| compound | system | method | remark | transition-state interatomic distance of the Mg–N bond made in the reaction [angstrom] | transition-state interatomic distance of the C–H bond made in the reaction [angstrom] | TS bond length r(Mg–C), shortest of 5 bonds broken in the reaction [angstrom] | TS bond length r(Mg–C), longest of 5 bonds broken in the reaction [angstrom] | d(N–H) at the TS (bond cleaved) [angstrom] | lower bound on the TS imaginary frequency [1/cm] |
|---|---|---|---|---|---|---|---|---|---|
| otherwise clean InN(10-10) | reaction Mg(C5H5)2(g) + NH2* → NH(MgC5H5)* + C5H6(g) (exchange with a surface group; the two bonds swap partners) at a surface In atom, a neighbouring N bears H, 1.61 nm² cell | r²SCAN+rVV10 | the saddle covers only a later part of the step; the surface rearranged as it relaxed | 2.08 | 1.24 | 2.46 | 3.39 | 1.67 | 388 |